Calculated properties

With GGA-PBEsol, we obtain for D022 Al3V (space group I4/mmm) (r2SCAN structure) a mean Fermi velocity of 2.55 ×10⁵ m/s.
With transition-state theory on r2SCAN+rVV10 with PBEsol's prefactor, we obtain for a single Cu adatom on the Cu_0.75Mn_0.25 surface alloy on Cu(100) (alloyed in the top layer only) (remark: not checked against measurements; the added element's arrangement is assumed; the prefactor is assumed, and may be tenfold off) a rate per path of exchange with a surface atom (25 °C) of 0.00028 s⁻¹, a rate per path of exchange with a surface atom (100 °C) of 0.49 s⁻¹, a rate per path of exchange with a surface atom (250 °C) of 2500 s⁻¹ and a rate per path of exchange with a surface atom (400 °C) of 280000 s⁻¹.
With GGA-PBEsol, we obtain for a single Mo adatom at a close-packed Mo(110) step with In occupying half of the edge sites in alternation (remark: the adatom is metastable, as it's lower once it enters or rearranges the surface; the added element's arrangement is assumed) an energy at the step's foot relative to the terrace of -0.677 eV.
With GGA-PBEsol, we obtain for antipolar orthorhombic (Pbca) ZrO2 with Ga on 3.12% of the cation sites and Nb on 3.12% of the cation sites (stress-free, one quasi-random Zr30GaNbO64 cell) (remark: not checked against measurements) an energy relative to the polar Pca21 phase of -6.8 meV per formula unit.
Calculations on an O atom (bonded to 3 Ga; 2.57 Å from the defect) at an O vacancy holding one H (charge +1; as H on metal; the missing O was bonded to 3 Ga; nearest metals Ga at 1.8 Å, Ga at 1.9 Å, Ga at 2.4 Å, Ga at 3.3 Å and Ga at 3.6 Å) in amorphous Ga2O3 with LAK on r2SCAN geometries (remark: such values missed their lab check; a learned potential made the glass) yield a quadrupole coupling C_Q of ¹⁷O of 4.12 MHz.
Calculations on the reaction MoO2(NH2)(g) + e⁻ → MoO2⁺(g) + NH2⁻(g) + e⁻ with r2SCAN-D4//ωB97X-D3(BJ) (remark: not checked against measurements) yield a thermochemical threshold energy at 0 K of 12.24 eV.
Calculations on the reaction Ru(cyclo[CH2CHCHCHCHCH])* → Ru* + cyclo[CH2CHCHCHCHCH]* on Ru(0001) precovered with 9.8 O per nm² (1.02 nm² cell) with optB88-vdW//rev-vdW-DF2 (remark: this method puts whole depositions too far uphill; the layer rearranges into a higher form than its reference, and a lower one may exist; an adsorbed state may be short-lived) yield a reaction energy (each species adsorbed separately) of 0.97 eV.
Calculations on a 3-atom W cluster on β-Si3N4(0001) with 6.0 Si-H and 6.0 NH per nm² (lowest form found, including any reaction with the surface) with r2SCAN+rVV10 (remark: this method missed its lab check; it reacts with the surface, and a lower structure may well be missing) yield a binding energy per atom against isolated adatoms (positive if bound) of 2.98 eV, an energy per atom relative to the bulk metal of 3.38 eV and a binding energy per atom against free atoms (positive if bound) of 4.97 eV.
With PBEsol (partly with r2SCAN force constants) + T-matrix and Boltzmann transport, we obtain for a niobium atom occupying a zinc lattice site in ZnInGaO4 (indium gallium zinc oxide) (space group R3m) (ordered model, charge +3, no free-carrier scattering, averaged over directions) (remark: the same calculation in r2SCAN missed its lab check on dopants that give free carriers; the defect's scattering is probably a little low; the real, disordered material conducts heat much less well) a lattice thermal conductivity at 300 K (1e17 defects/cm³) of 23.2 W/(m K), a lattice thermal conductivity at 300 K (1e18 defects/cm³) of 23.1 W/(m K), a lattice thermal conductivity at 300 K (1e19 defects/cm³) of 21.9 W/(m K), a lattice thermal conductivity at 300 K (1e20 defects/cm³) of 17.0 W/(m K) and a lattice thermal conductivity at 300 K (1e21 defects/cm³) of 9.07 W/(m K).
With PBE0-D3(BJ)/SMD//B3LYP-D4, we obtain for Si-N scission by H3PO4 (aqueous, H-rich nitride or polysilazane cluster model SiH3-NHSiH3) (3 further explicit waters, etchant at 1 mol/L, direct path with no adduct) (remark: this method missed its lab check; the change with temperature is unreliable; ωB97M-V's Si-N barriers are far below those from measured etch rates) a log10 of the Eyring rate per bond in s⁻¹ (80 °C, 1 mol/L of etchant) of 3.5 and a log10 of the Eyring rate per bond in s⁻¹ (160 °C, 1 mol/L of etchant) of 3.4.
With RPBE on r2SCAN geometries, we obtain for the recoil ejection of Cl from the surface of Si(100)-(2×1), with one H on each dimer atom, then modified (H replaced by Cl: 0.8 per nm²) (kick along the outward normal to the Cl atom, which has 1 Cl-Si bond to the surface and is outermost, 1.18 nm² cell at 0 K) (remark: the same calculation in r2SCAN missed its lab check on differences between elements' cohesive energies) a frozen-atom removal energy (to take neutral Cl far away with every atom frozen) of 3.92 eV.
Calculations on an In atom (bonded to 5 O; to 6 O without the defect; 3.53 Å from the defect) at an O vacancy (charge +2; the missing O was bonded to 3 In; nearest metals In at 2.2 Å, In at 2.5 Å, Ga at 2.7 Å, Zn at 2.7 Å and Zn at 2.8 Å) in amorphous phase of In-Ga-Zn-O with 2:1:1 cation stoichiometry with r²SCAN (remark: not checked against measurements; a learned potential made the glass; includes a lasting rearrangement of the glass; without the cell's charged background, about 0.2 eV higher per unit of positive charge; with the core hole its sign may differ) yield an initial-state In 1s binding-energy shift (relative to its element's mean in the defect-free film) of 0.27 eV and an initial-state In 1s binding-energy shift (relative to the same atom without the defect) of 0.23 eV.
Calculations on the etch step (*O)3Si(OH) + HCl(g) + H2O(g) → (*O)3SiCl + H2O(g) + H2O(g) (HCl replacing OH, with H2O as the proton's relay) on hydroxylated α-cristobalite SiO2(101) with 4.9 single silanols per nm² (1.63 nm² cell) with ωB97M-V//r2SCAN+rVV10 with a CCSD(T) cluster correction (remark: r2SCAN+rVV10 missed its lab check on barriers; a higher saddle may lie on the way; the saddle covers only a later part of the step; the saddle covers only part of the step) yield a reverse barrier (from the adsorbed products) of 0.45 eV.
With r2SCAN-D4//ωB97X-D3(BJ), we obtain for the gas-phase ion-pair formation e⁻ + Zn(tBu) → Zn⁺ + tBu⁻ + e⁻ (remark: not checked against measurements) a thermochemical threshold energy at 0 K of 9.93 eV.
With HSE06-D3(BJ) on r2SCAN+rVV10 geometries, we obtain for 1L-MoSe2 on 1L-WSe2 (R-type, AbA BcB) (sites lettered from the bottom, anions in capitals, strained to a common lattice) (remark: not checked against measurements) an electrostatic potential step (vacuum above minus below) of -73.3 mV.
With scalar-relativistic MP2, we obtain for an isolated pair of neutral Mg and Co atoms (lowest electronic state found, classical scattering by the repulsive part of the potential, by centre-of-mass energy) (remark: not checked against measurements; less sure, as one determinant describes the pair poorly; far from CCSD(T), as second order isn't enough) a momentum-transfer cross section (at 100 eV) of 2.78 Å², a momentum-transfer cross section (at 300 eV) of 1.63 Å², a momentum-transfer cross section (at 1000 eV) of 0.764 Å² and a momentum-transfer cross section (at 3000 eV) of 0.351 Å².
Calculations on the P21/c monoclinic phase of Hf0.5Zr0.5O2 with N dopants at 6.25% of anion sites and charge-neutralizing O vacancies at 3.12% of sites (stress-free, one quasi-random Hf16Zr16O58N4 cell) with HSE06 on r2SCAN+rVV10 geometries (remark: not checked against measurements) yield a highest filled level relative to the polar Pca21 phase's (aligned at the anions) of 0.04 eV and a lowest empty level relative to the polar Pca21 phase's (aligned at the anions) of -0.23 eV.
With HSE06 on r2SCAN+rVV10 geometries, we obtain for a freestanding (110)-oriented nonpolar Pbcn HfO2 thin film with a thickness of 3 cation layers (indexed on a 4.9 × 5.7 × 5.2 Å cell, bare) (remark: not checked against measurements) a surface energy (mean of both faces) of 1.46 J/m2, an energy relative to the bulk monoclinic (P21/c) phase of 658.7 meV per cation, an energy of the crystal that it was cut from relative to the bulk monoclinic (P21/c) phase of 65.5 meV per cation and a magnitude of the difference between its faces' vacuum levels of 0.00 eV.
Calculations on a free-standing 0.69 nm thick (111) film of Al (space group Fm-3m) (3 atomic layers, with 7.3 F atoms/nm² adsorbed in an ordered layer on the top face, 300 K, current along [1-21]) with r²SCAN (remark: not checked against measurements; partly reconstructed from the ideal cut) yield a ballistic conductance per width (Fermi level shifted by -0.2 eV) of 12.6 G₀/nm, a ballistic conductance per width (Fermi level shifted by -0.1 eV) of 12.7 G₀/nm, a ballistic conductance per width (Fermi level shifted by +0.1 eV) of 13.4 G₀/nm and a ballistic conductance per width (Fermi level shifted by +0.2 eV) of 13.4 G₀/nm.
With ωB97M-V without VV10//ωB97X-D3(BJ), we obtain for gaseous Ti(OEt)4 (name: tetraethoxotitanium) (remark: not checked against measurements) a mean static electronic polarizability of 23.3 Å³.
With PBE0-D3(BJ)//ωB97X-D3(BJ), we obtain for gaseous HfClBr (name: bromochlorohafnium) an electronic energy of the triplet relative to the singlet of 0.27 eV.
Calculations on the reaction Ru(tmm)(CO)3 → Ru(tmm)(CO)2* + CO (Ru(tmm)(CO)3 = tricarbonyl(trimethylenemethane)ruthenium) at a full inhibitor layer of butanethiol (bound by BuSH + OH* → C4H9S* + H2O; 3.1 per nm²) on amorphous Ta2O5 with 4.7 OH per nm² (1.27 nm² cell, gas at 10 Pa) with transition-state theory on HSE06-D3(BJ)//r2SCAN+rVV10 (remark: not checked against measurements; from a constrained structure, not a true saddle; one patch of a glass that a learned potential made; the slab has a lower form; with estimated vibrations) yield a Arrhenius activation energy of the reaction from the adsorbed state (250 °C) of 1.83 eV, a log10 of the rate constant of the reaction from the adsorbed state in s⁻¹ (250 °C) of -4.9, a log10 of the reverse rate constant in s⁻¹ (250 °C) of 10.6 and a log10 of the reaction probability per collision (250 °C) of -17.0.
With HSE, we obtain for H_i near the interfaces of the Hf0.5Zr0.5O2/SiO2/Si(001) stack (1.5 Å into the amorphous Hf0.5Zr0.5O2 from interface 3, the second interface of SiO2 with Hf0.5Zr0.5O2, bonded to 1 O at charge +1, bonded to 1 Hf at charge -1) (remark: one site in one model; shallow levels aren't counted) a stable charge with the Fermi level at the VBM of Si of 1 e and a stable charge with the Fermi level at the CBM of Si of -1 e.
With r2SCAN+rVV10, we obtain for monoclinic (P21/c) Hf0.5Zr0.5O2 with Ti on 12.5% of the cation sites (clamped to the polar phase's (111) plane at 0% biaxial strain, in its own lowest orientation, one quasi-random Hf14Zr14Ti4O64 cell) (remark: the monoclinic phase is strongly distorted) an effective coordination number of O of 3.1 and a mean bond length of O of 2.097 Å.